compound  system  theory  remark  result
amorphous InGaZnO4 of low density (4.75 g/cm³)  In atom (bonded to 5 O; 3.10 Å from the defect) at interstitial H (charge -1; as H on metal; nearest metals In at 1.8 Å, Ga at 2.8 Å, In at 3.1 Å, In at 3.1 Å and Zn at 3.2 Å)  HSE06 on r2SCAN geometries  such values missed their lab check, which had only other elements; a learned potential made the glass; usually not the lowest form at this charge  C_Q(¹¹⁵In) 292 MHz
amorphous SiO2 with 4.1 OH per nm²  reaction O-H* + Si(nPr)Cl3 → O-SiCl3* + C3H8 (first ligand exchange), 1.45 nm² cell  transition-state theory on RPBE//r2SCAN+rVV10  r2SCAN+rVV10 missed its lab check on barriers; one patch of a glass that a learned potential made  log10(rate/s⁻¹) per free site from the gas at 1 Torr, 100 °C -33.6; log10(rate/s⁻¹) per free site from the gas at 1 Torr, 200 °C -26.7; log10(rate/s⁻¹) per free site from the gas at 1 Torr, 300 °C -22.2; log10(rate/s⁻¹) per free site from the gas at 1 Torr, 400 °C -19.0
amorphous HfO2 with 6.7 OH per nm²  reaction O-H* + MoO2Cl2 → O-MoOCl2(OH)*, 1.19 nm² cell  ωB97M-V//r2SCAN+rVV10  not checked against measurements; one patch of a glass that a learned potential made  final-state energy with products adsorbed, relative to reactants at infinite separation -1.56 eV